Simulation summary

Compound & Symmetry & System & Theory & Remark & Result \\
\hline
gaseous AuCl(PH3) & - & name: chloro(phosphine)gold & CCSD(T)//ωB97X-D3(BJ) & not checked against measurements; this method's vertical and adiabatic electronic energies are in an impossible order, so at least one is poor & electron affinity (vertical) 0.36 eV \\
α-quartz SiO2 & - & technetium at the silicon position, charge -1, spin 2, about C2 symmetry, nucleus: Si with 4 O at 1.57 to 1.63 Å, 3.29 Å from the atom with the most spin, mean of 2 alike & DD-PBE0 on HSE06 geometries & the isotropic part lacks core polarization & isotropic hyperfine constant a(²⁹Si) -7.70 MHz; silicon-29 dipolar hyperfine coupling constant (A∥ − A_iso)/2 -0.73 MHz \\
amorphous indium gallium zinc oxide with an atomic ratio of In:Ga:Zn = 4:1:1 & - & O atom (bonded to 4 In; 2.97 Å from the defect) at interstitial H (charge +1; as a hydroxyl; nearest metals Ga at 2.7 Å, Ga at 2.7 Å, In at 2.8 Å, In at 2.8 Å and In at 3.0 Å) & LAK on r²SCAN geometries & such values missed their lab check; a learned potential made the glass & oxygen-17 quadrupolar coupling C_Q -1.60 MHz \\
ε-TaN(10-11), N termination, with C in a subsurface interstitial site & - & 1.2 C atoms/nm², lowest-energy site within 2.15 Å below the surface & rev-vdW-DF2 & a host atom moved far off its site; metastable, as a structure with a displaced host atom lies lower & vibrational wavenumber of C in the frozen host (lowest of its three modes) 429 cm-1; vibrational wavenumber of C in the frozen host (intermediate mode of three) 538 cm-1; ν_max(C) (highest of 3 modes, fixed host) 820 cm-1 \\
near-interface Si dangling bond with three C back-bonds at nitrided SiO2 on polar-face 4H-SiC & - & 0.7 Å into the 4H-SiC from interface 1, the Si face, (0001), of 4H-SiC against nitrided SiO2, total charge 0, reaction: Si• + HCl → Si-Cl + H & hybrid DFT (HSE06) & one path at one site in one model; not checked against measurements & EIS − E(DB⁰) − E(HCl, gas) 0.95 eV; TS energy referenced to the separated reactants, neutral dangling bond and gas-phase HCl 1.20 eV; energy of the final state with respect to the neutral dangling bond plus free HCl 0.61 eV; total-energy change from separated reactants to separated products 0.40 eV \\
CuAl2 & I4/mcm & random distribution of Ir on the Cu sublattice, c = 11.9/100 per lattice site, or 36% relative to Cu sites only & DFT (PBEsol) & - & typical Ir–Ir NN distance 3.75 Å; typical nearest-neighbor distance from Ir to Cu 2.50 Å; typical nearest-neighbor distance from Ir to Al 2.52 Å; typical Cu–Cu NN distance 2.38 Å; typical nearest-neighbor distance from Cu to Al 2.53 Å; typical Al–Al NN distance 2.74 Å \\
Mg-doped polar orthorhombic Hf0.75Zr0.25O2 (Pca2₁) with Mg on 6.25% of cation sites and charge-compensating vacancies on 3.12% of O sites & - & zero stress, one Hf23Zr7Mg2O62 special quasirandom structure (SQS) & DFT (PBEsol) & not checked against measurements & VRH bulk modulus 206 GPa; G_VRH 97 GPa \\
elementary step AlH2Cl* → AlHCl* + H* at the Al/Ru-terminated (110) surface of RuAl & - & - & r²SCAN+rVV10//rev-vdW-DF2 & this method puts whole depositions too far uphill; the slab's lower magnetic state isn't used & ΔrE for separately adsorbed species 0.01 eV \\
shorted metal-ferroelectric-metal structure of Pca2_1 ZrO2(001) with Ti-terminated TiN(111) as top and bottom electrodes & - & 8 cation planes thick, rock-salt TiN strained to fit the film, abrupt single-domain model, polarization counted from cubic fluorite, with 1/2 O added for each outermost cation at its top interface, polarized away from the top interface & r²SCAN+rVV10 & not checked against measurements; a band edge is near the Fermi level in r2SCAN+rVV10, so carriers may spill into the film & mid-film out-of-plane polarization as a fraction of the bulk value 93 % \\
amorphous Hf41Si11N48 with one Hf atom replaced by Si & - & arithmetic mean over sites & DFT (r2SCAN) & not checked against measurements; a learned potential made the glass; some hops don't start from their lowest state; sites were chosen for an easy hop of the host's atom & vacancy-mediated migration barrier into an adjacent Hf vacancy 0.76 eV \\
Nb_5 on clean tetragonal W2N(001) (β-Mo2N structure) & - & not reacted with the substrate & DFT (PBEsol) & the same calculation in r2SCAN+rVV10 missed its lab check; rests on an intact structure that is metastable against reacting with the surface; the surface is metastable, as it has a lower form & E(heaped or upright) − E(flat-lying) 0.19 eV \\
gas-phase dissociative electron attachment e⁻ + AlCl2(OSiMe3) → AlCl(OSiMe3)⁻ + Cl & - & - & CCSD(T)//ωB97X-D3(BJ) & not checked against measurements & reaction threshold energy from thermochemistry at 0 K 2.94 eV \\
gas-phase proton-transfer reaction Si(OCH3)2(OH)2 + H2O → Si(OCH3)(OH)3 + CH3OH & - & - & ωB97X-D3(BJ) & - & entropy of reaction at 298 K and 1 bar 13.7 J/(mol K); reaction zero-point energy change ΔE_ZPE 4.0 kJ mol⁻¹ \\
Pt(111), with a quarter layer of O in fcc hollows (2×2) & - & C atom (in C9H9O3Ru; bonded to O and Ru, and to Pt of the surface; C-O 1.17 Å, C-Ru 2.00 Å, C-surface Pt 2.04 Å) of the adsorbed product of the step Ru(dmbd)(CO)3 → C9H9O3Ru* + H* (Ru(dmbd)(CO)3 dissociates at a C-H bond of one of the diene's methyls; dmbd = 2,3-dimethylbutadiene), coverage 0.94 per nm² & r²SCAN ΔSCF on r²SCAN+rVV10 geometries & not checked against measurements; the program warned about the relaxation's electronic state; the product may have lower forms & C 1s CLS with the bare-surface work function added, vs. gaseous Ru(dmbd)(CO)3 (C site bonded to O and Ru) -1.01 eV; initial-state part of the C 1s shift (relative to C bonded to O and Ru in gaseous Ru(dmbd)(CO)3, after adding the adsorbate-free surface's work function) 1.62 eV; final-state (screening) part of the C 1s shift (relative to C bonded to O and Ru in gaseous Ru(dmbd)(CO)3, after adding the adsorbate-free surface's work function) -2.63 eV \\
atomic Cl on the (100) facet of CoSi terminated by both Co and Si, precovered with 3.4 N(CH3)2 per square nanometre & - & slab cell with a surface area of 1.17 nm² & RPBE//rev-vdW-DF2 & the same calculation in rev-vdW-DF2 missed its lab check on clean surfaces & adsorption energy E_ads (negative = bound) -2.84 eV; E_ads − E_ads(clean surface), positive if weaker 0.17 eV \\
hydroxylated monoclinic ZrO2(001), with 7.5 bridging OH per nm², after adsorbing 1.9 HF per nm² & - & 1.07 nm² cell & r²SCAN+rVV10 & from a provisional projection & mean ICOHP of the intact O–Zr back bonds before modification, for surface O bonded to 1 H of the added atoms -6.25 eV; ICOHP_avg,after of retained O–Zr back bonds for surface O coordinated by 1 added H -3.79 eV \\